According to SOGGA, GaInAl2Cu4O8 (space group C2/m, #12) (remark: doubtful: it includes the strain energy of another functional's geometry) has an energy relative to the composition-weighted average of Cu2AlGaO4 and Cu2AlInO4 in their P2/m forms of 13.78 meV per atom.